Simulation summary

crystal	space group	system	method	result
Ni₂EuAs₂	No. 129	(100) facet	RPBE	RPBE molecular adsorption energy of CO₂ -0.64 eV
Ba₆Ti₄O₁₅	No. 129	-	r2SCAN+U+rVV10	density 5.90 g cm⁻³; energy relative to the most stable decomposition products 19 meV per atom
NaSr₂YC₄N₈	No. 2	-	r2SCAN	ΔH_f -0.88 eV/atom
FeMnSb	No. 129	-	r2SCAN	net magnetization 0.00 μB/atom
Fe₂TaSc	No. 225	(221) facet	r2SCAN	work function φ 3.53 eV
Ti2TaMo3Ru	Pnma	compare: mixture	LDA against the same mixture relaxed again	LDA energy relative to the mixture of competing phases 45 meV per atom
Ni₃Lu	No. 115	-	r2SCAN	compression modulus 153 GPa
TiSi₃₉C₄₀	No. 6	-	r2SCAN	modulus of elasticity in shear 192 GPa; E-modulus 448 GPa
Ta7PtB8	Pmmn	compare: mixture	RPBE against the same mixture	RPBE energy relative to the mixture of competing phases 6 meV per atom
AlYBr₆	No. 2	-	r2SCAN	atomic volume 36.2 A^3/atom
Mo₃Ta₅AsSe₁₅	No. 8	-	r2SCAN+rVV10	computed band gap E_g 0.11 eV
CsGe₂Nb₈Te₈	No. 89	-	r2SCAN+rVV10	density 6.43 g cm⁻³; energy relative to the most stable decomposition products -29 meV per atom; crystal binding energy relative to isolated atoms 5.05 eV/atom; total DOS at the Fermi energy 0.12 per eV per atom
AgPd₁₂Ca₃	No. 229	(211) facet	r2SCAN+rVV10	γ_surf 1.60 J m-2
Ba₆K₂Ge₄Te₅	No. 5	(101) facet	r2SCAN+rVV10	γ_surf 0.47 J m-2
copper vanadium telluride	No. 156	(101̄2) facet	r2SCAN+rVV10	γ_surf 0.39 J m-2
Y₄ON₃	No. 139	-	r2SCAN	density 5.96 g cm⁻³; crystal binding energy relative to isolated atoms 6.52 eV/atom; total DOS at the Fermi energy 0.156 per eV per atom